We ran HSE06 hybrid DFT on tetragonal TiTaWAg [P4mm] (same cell size and shape as TiTaWRu) and found that its calculated band gap is 0.00 eV.

When orthorhombic PbGe2S2Se [Cmc21] is calculated with DFT (PBEsol), the hole mass (harmonic mean over directions) is 0.252 m_e.

When tetragonal SrCa2SnO [P4/mmm] is calculated with MACE-MPA-0 (machine-learned potential), the energy of formation is -1.63 eV/atom.

We ran HSE06 hybrid DFT on cubic HfRuIrAl [F-43m] (uniaxial strain ε = +2% along [111]) and found that its calculated smallest direct gap is 0.546 eV, its energy relative to the unstrained cell is 6.184 meV/atom and its uniaxial stress, positive in tension is 6.691 GPa.

When monoclinic IrSnTe [P21/c] is calculated with DFT (PBEsol) (remark: doubtful), the static permittivity is 34.1.

When hexagonal LaNiCuSi [P63mc] (same cell size and shape as SrNiCuSi) is calculated with r2SCAN meta-GGA, the phonon-limited resistivity at 300 K is 47.4 μΩ cm.

We ran DFT (PBEsol) on orthorhombic Ir3Zn [Cmmm] and found that its Poisson's ratio (Hill average) is 0.309, its longitudinal speed of sound in a polycrystal is 5.044 km/s, its transverse speed of sound in a polycrystal is 2.653 km/s and its elastic Debye temperature is 367.4 K.

We ran HSE06 hybrid DFT on orthorhombic Ga3AlN2Sb2 [Pmm2] and found that its lowest optical phonon at the zone centre (negative if imaginary) is 44.57 cm⁻¹.